Computed values

Q: What does PET-OMat-S (machine-learned potential) give for V8FeCoZn2 intermetallic in #139?
A: The lowest optical phonon at the zone centre (negative if imaginary) is 57.14 cm⁻¹.

Q: What does r2SCAN+rVV10 give for Pd5ZnBi intermetallic in #123 (+3% biaxial strain parallel to (001)) (remark: doubtful)?
A: The density of states within about 0.2 eV of the Fermi level is 0.547 states/eV per atom.